[r2SCAN meta-GGA] amorphous hafnium silicon oxynitride (Si/(Hf+Si) = 0.06, N/(N+O) = 0.32) (remark: a learned potential made the glass): static dielectric constant = 20.4
[r2SCAN meta-GGA] a-La0.61Y0.39O1.5 (remark: a learned potential made the glass): static dielectric constant = 22.5
[r2SCAN meta-GGA] Hf–Zr–Ti–O glass (15.7 at.% Hf, 14 at.% Zr, 3.7 at.% Ti and 66.7 at.% O) (remark: a learned potential made the glass): static dielectric constant = 23.7
[r2SCAN meta-GGA] amorphous Al44Y23Hf19Si14 oxynitride with 8% N (remark: a learned potential made the glass): static dielectric constant = 12.2
[r2SCAN meta-GGA] a-Hf0.49Ta0.23Mg0.17Al0.11O1.89 (remark: a learned potential made the glass): static dielectric constant = 16.8
[r2SCAN meta-GGA] a-Si–C–N (46 at.% Si, 20 at.% C and 34 at.% N, density 2.993 g/cm³) (remark: a learned potential made the glass): static dielectric constant = 10.4
[r2SCAN meta-GGA] a-Sn0.49Al0.22W0.19Zn0.1O1.98 (remark: a learned potential made the glass): static dielectric constant = 13.2
[r2SCAN meta-GGA] non-crystalline (HfO₂)₀.₄₁₁(SiO₂)₀.₃(Al₂O₃)₀.₁₁₁(ZrO₂)₀.₁₇₈ (remark: a learned potential made the glass): static dielectric constant = 12.2
[r2SCAN meta-GGA] amorphous Si63Sr25Al12 oxynitride with 27% N (remark: a learned potential made the glass): static dielectric constant = 8.43
[r2SCAN meta-GGA] a-Sn0.59In0.41Ox (remark: a learned potential made the glass): static dielectric constant = 14.7
[r2SCAN meta-GGA] a-Si0.8Al0.2O1.9 (remark: a learned potential made the glass): static dielectric constant = 4.25
[r2SCAN meta-GGA] a-Hf0.63Mg0.22Si0.15O1.78 (remark: a learned potential made the glass): static dielectric constant = 14.7